Calculated properties

Sn3CGe2 in P3m1, neutral Ge vacancy (site 2 of 2), 24-atom cell, from the pure elements by GGA-PBEsol -> energy of formation 0.75 eV
rhombohedral ScInO$_{3}$ in #155, neutral missing In atom (v$_{In}$), vs. pure elements, 40 atoms/cell by PET-OMat-S (machine-learned potential) -> energy of formation 7.74 eV
Li2ZrRh4Bi in R-3m, neutral Li-on-Rh antisite (14-fold site), 32-atom cell, from the pure elements by r2SCAN+rVV10 (remark: doubtful: it includes the strain energy of another functional's geometry) -> energy of formation 0.41 eV
InGa3N4 in P3m1, neutral N vacancy (site 3 of 4), 32-atom cell, from the pure elements by DFT-LDA (remark: doubtful: it includes the strain energy of another functional's geometry) -> energy of formation 3.37 eV
triclinic GaAl$_{6}$PAs$_{6}$ in #1, neutral missing Al atom (v$_{Al}$) (site 6 of 6), vs. pure elements, 28 atoms/cell by GGA-PBEsol -> energy of formation 4.13 eV
hexagonal ordered Ge$_{1.5}$Si$_{1.5}$N$_{4}$ in #174, neutral native Ge interstitial (Ge$_{i}$), vs. pure elements, 28 atoms/cell by DFT-LDA (remark: doubtful: it includes the strain energy of another functional's geometry) -> energy of formation 4.75 eV
monoclinic InGaO$_{3}$ in #8, neutral missing O atom (v$_{O}$) (site 2 of 6), vs. pure elements, 30 atoms/cell by MACE-MPA-0+D3(BJ) (machine-learned potential) -> energy of formation 3.02 eV
4H-Ge, neutral interstitial H atom (H$_{i}$), vs. pure elements, 72 atoms/cell by r2SCAN+rVV10 (remark: doubtful: it includes the strain energy of another functional's geometry) -> energy of formation 1.46 eV
marcasite-type FeSe$_{2}$, neutral Fe-on-Se antisite defect (Fe$_{Se}$), 24-atom supercell, Se-rich conditions by MACE-MPA-0 (machine-learned potential) -> energy of formation 3.29 eV
ScInN2 in P2/m, neutral In vacancy (site 2 of 2), 24-atom cell, from the pure elements by GGA-PBE (remark: doubtful: it includes the strain energy of another functional's geometry) -> energy of formation 4.27 eV
trigonal TiSn$_{2}$S$_{4}$Se$_{2}$ in #156, neutral missing Se atom (v$_{Se}$) (next to 3 Ti), vs. pure elements, 36 atoms/cell by r2SCAN+D3(BJ) -> energy of formation 2.29 eV
tetragonal In$_{5}$GaP$_{6}$ in #115, neutral missing In atom (v$_{In}$) (site 3 of 3), vs. pure elements, 24 atoms/cell by MACE-MPA-0 (machine-learned potential) -> energy of formation 3.45 eV